Simulation summary

r²SCAN predicts that B diffusion along the Σ19 (116)[1-10] symmetric tilt grain boundary in bcc Mo (remark: this method missed its lab check) has an energy penalty for substitutional occupancy by B relative to its most stable state there of 0.60 eV and an energy difference between interstitial B and the most stable state of B there of 0.00 eV.